Calculated properties

- amorphous InGaZnO4, O atom (bonded to 2 Ga and 1 Zn; to 1 In, 2 Ga and 1 Zn without the defect; 3.25 Å from the defect) at an O vacancy holding two H (charge +2; as one H on metal and a hydroxyl; the missing O was bonded to 2 Ga and 1 Zn; nearest metals Ga at 1.8 Å, Ga at 1.9 Å, Zn at 2.5 Å, Zn at 3.9 Å and Ga at 3.9 Å): r2SCAN (remark: not checked against measurements; a learned potential made the glass; without the cell's charged background, about 0.2 eV higher per unit of positive charge; with the core hole its sign may differ) O 1s BE shift (initial state only) vs. mean O BE of the defect-free film 0.12 eV, initial-state O 1s core-level shift (CLS) from the same atom's binding energy in the pristine structure -0.63 eV